DFT results

When monoclinic Ag3PbF7 [Cm, monoclinic] is calculated with r²SCAN shifted to the HSE06 gap, the static refractive index n(0) is 1.82, the optical dielectric constant is 3.33, the index of refraction at 589 nm is 1.97, the Δn(λ → ∞) is 0.077, the birefringence at 589 nm is 0.148 and the E_onset (direct absorption, α = 1/μm) is 1.86 eV. When Li2HfI6 [R-3] is calculated with r²SCAN+rVV10 shifted to the HSE06 gap, the static refractive index n(0) is 2.21, the optical dielectric constant is 4.86, the index of refraction at 589 nm is 2.35, the Δn(λ → ∞) is 0.012, the birefringence at 589 nm is 0.009 and the Abbe number is 9.5. When triclinic C32H30N4O4 [P-1, triclinic] is calculated with r²SCAN+rVV10 shifted to the HSE06 gap, the static refractive index n(0) is 1.71, the optical dielectric constant is 2.91, the index of refraction at 589 nm is 1.74, the Δn(λ → ∞) is 0.103, the birefringence at 589 nm is 0.113 and the Abbe number is 30. We ran r²SCAN+rVV10 shifted to the HSE06 gap on monoclinic C10H7Br5O2 [Cc, monoclinic] and found that its static refractive index n(0) is 1.83, its optical dielectric constant is 3.35, its index of refraction at 589 nm is 1.88, its Δn(λ → ∞) is 0.246, its birefringence at 589 nm is 0.275 and its Abbe number is 25. We ran r²SCAN+U shifted to the HSE06 gap on cubic MnTiF6 [Fm-3m, cubic] and found that its static refractive index n(0) is 1.52, its optical dielectric constant is 2.32, its index of refraction at 589 nm is 1.55, its Abbe number is 32, its E_onset (direct absorption, α = 1/μm) is 4.11 eV and its calculated absorption onset relative to the band gap is 0.11 eV. We ran r²SCAN shifted to the HSE06 gap on brownmillerite Ca2Al2O5 and found that its static refractive index n(0) is 1.75, its optical dielectric constant is 3.07, its index of refraction at 589 nm is 1.77, its Δn(λ → ∞) is 0.019, its birefringence at 589 nm is 0.019 and its Abbe number is 57. When rhombohedral CdCrF6 [R-3, rhombohedral] is calculated with r²SCAN+U shifted to the HSE06 gap, the static refractive index n(0) is 1.62, the optical dielectric constant is 2.62, the index of refraction at 589 nm is 1.64, the Δn(λ → ∞) is 0.010, the birefringence at 589 nm is 0.012 and the Abbe number is 30. When orthorhombic Mg2PdO4 [Cmmm, orthorhombic] is calculated with r²SCAN shifted to the HSE06 gap, the static refractive index n(0) is 2.17, the optical dielectric constant is 4.70, the index of refraction at 589 nm is 2.26, the Δn(λ → ∞) is 0.228, the birefringence at 589 nm is 0.259 and the Abbe number is 17. When orthorhombic ordered CrSeI0.5Cl0.5 [Pmm2, orthorhombic] is calculated with r²SCAN+rVV10 shifted to the HSE06 gap, the static refractive index n(0) is 3.08, the optical dielectric constant is 9.47, the index of refraction at 589 nm is 2.82, the Δn(λ → ∞) is 1.079, the birefringence at 589 nm is 1.038 and the E_onset (direct absorption, α = 1/μm) is 0.99 eV. When Tl3V2F7 [I4/mmm] is calculated with r²SCAN+U shifted to the HSE06 gap, the static refractive index n(0) is 1.86, the optical dielectric constant is 3.45, the index of refraction at 589 nm is 1.93, the Δn(λ → ∞) is 0.009, the birefringence at 589 nm is 0.037 and the E_onset (direct absorption, α = 1/μm) is 2.27 eV. When orthorhombic ordered Rb0.25K0.75F [Cmmm, orthorhombic] is calculated with r²SCAN shifted to the HSE06 gap, the static refractive index n(0) is 1.40, the optical dielectric constant is 1.97, the index of refraction at 589 nm is 1.41, the Δn(λ → ∞) is 0.000, the birefringence at 589 nm is 0.000 and the Abbe number is 98. We ran r²SCAN+U shifted to the HSE06 gap on sigma-Ni2P2O7 [P21/c] and found that its static refractive index n(0) is 1.74, its optical dielectric constant is 3.03, its index of refraction at 589 nm is 1.76, its Δn(λ → ∞) is 0.014, its birefringence at 589 nm is 0.015 and its Abbe number is 60.